DFT results

With PBEsol, we obtain for intermetallic La2CoAg (space group P21/m, no. 11) (under uniaxial strain of -0.75% in the [010] direction) a cell volume per atom of 24.1 Å³/atom.
With SOGGA, we obtain for Fe3Co3PdNi5 (space group Pmm2) a near-Fermi-level density of states (DOS, window half-width ≈ 0.4 eV) of 0.847 states/eV per atom, a DOS spin polarization near EF of -52.79 % and a largest on-site spin moment of 2.841 Bohr magnetons.
With r2SCAN, we obtain for gadolinium cobalt germanide (GdCoGe3) (space group Pmn21, no. 31) a near-Fermi-level density of states (DOS, window half-width ≈ 0.2 eV) of 0.342 states/eV per atom, a DOS spin polarization near EF of -9.82 %, an arithmetic mean of the Voigt and Reuss shear moduli of 60.60 GPa, a Hill Young's modulus EH of 151.5 GPa, a largest on-site spin moment of 7.068 Bohr magnetons and a relative total energy (I4mm phase taken as zero) of 41.96 meV/atom.
Calculations on intermetallic Ni9InSn2 (space group P4/mmm, no. 123) with r2SCAN (remark: doubtful) yield a cell volume per atom of 12.6 Å³/atom.